Simulation summary

According to r2SCAN meta-GGA, tetragonal ZnCoMn [I4mm, tetragonal] has an absorptive part of the interband relative permittivity at 0.5 eV of 23, an absorptive part of the interband relative permittivity at 0.75 eV of 8.6, an absorptive part of the interband relative permittivity at 1 eV of 8.7, an absorptive part of the interband relative permittivity at 1.25 eV of 12, an absorptive part of the interband relative permittivity at 1.5 eV of 16 and an absorptive part of the interband relative permittivity at 2 eV of 18.